Simulation summary

InGaSe2 (space group C2/m), sheet, 2 layers | PBEsol+D3 | electron affinity (EA): 4.2 eV
MgYNiCu (space group F4̄3m, cubic), neutral magnesium-on-copper antisite, 32-atom supercell, referenced to the pure elements | rMS-RPBEl (remark: doubtful: it includes the strain energy of another functional's geometry) | formation energy E_f: 0.8 eV
SrAuP (space group P6₃/mmc, hexagonal), (112̄0) face, 6.5 Å thick film | r²SCAN | electron affinity (EA): 3.7 eV
WTi2O6 (space group P-31m), (10-10) surface, 4.3 Å film | HSE (remark: doubtful) | electron affinity (EA): 3.1 eV
Ti5V3Al2N6 (space group P3m1), Mn substituting for V (site 1 of 3), 16.7% Mn | r²SCAN (remark: doubtful) | unit cell dimension a: 2.961 Å
V₄AuAsN₂ (space group P6̄m2, hexagonal), (112̄0) face, 7.5 Å thick film | r²SCAN | mean nearest-neighbour (NN) spacing: 2.102 Å | film thickness (nucleus to nucleus): 6.900 Å | minimum nearest-neighbour distance: 1.815 Å
SrSn₅ (space group Immm, orthorhombic), (010) face, 13.9 Å thick film | r²SCAN (remark: doubtful) | near-Fermi-level density of states (DOS, window half-width ≈ 0.2 eV): 0.565 states/eV per atom
layered perovskite Sr₂RuO₄ (space group I4/mmm, tetragonal), hydrogen dopant on an oxygen site (next to 1 Ru), site fraction 1/20 | r²SCAN | unit cell dimension a: 3.881 Å | lattice parameter c: 12.68 Å | average distance from the dopant atom to the nearest neighboring atom: 1.761 Å | volume change per atom: 0.669 %
Pt₁₀LiPdAg₄ (space group Cmmm, orthorhombic) | OFR2 (remark: doubtful: it includes the strain energy of another functional's geometry) | formation energy per atom: -0.1 eV per atom
Fe₂PtNi₄ (space group Cm, monoclinic), (010) face, 6.4 Å thick film | HSE | WF: 4.2 eV
Pt₂CuZn (space group P4/mmm, tetragonal), neutral missing platinum atom, 32-atom supercell, referenced to the pure elements | OFR2 (remark: doubtful: it includes the strain energy of another functional's geometry) | formation energy E_f: 1.6 eV
UAsSb (space group P4/nmm, tetragonal), neutral missing uranium atom, calculated in a cell of 24 atoms | PBEsol+SOC | near-Fermi-level density of states (DOS, window half-width ≈ 0.4 eV): 1.487 states/eV per atom | maximum local spin moment: 1.349 Bohr magnetons | largest single-atom μ_orb (magnitude): 2.101 Bohr magnetons
Hf₄AlC₂Te (space group P6̄m2, hexagonal) | PET-OMat-S (machine-learned potential) | average volume per atom: 17 A^3/atom
Ba₂Cu₂TeSe₂ (space group P1̄, triclinic) | GGA-PBEsol (remark: doubtful: it relaxed to a cell whose proportions differ from the given one's by over 8%) | directionally averaged hole effective mass (harmonic mean): 0.368 mₑ
Ba₂Zn (space group I4/mmm, tetragonal), (110) face, 11.5 Å thick film | r²SCAN | calculated bandgap: 0.0 eV
NpSb (space group Fm-3m) | SevenNet-0 (machine-learned potential) | formation energy per atom: -0.2 eV per atom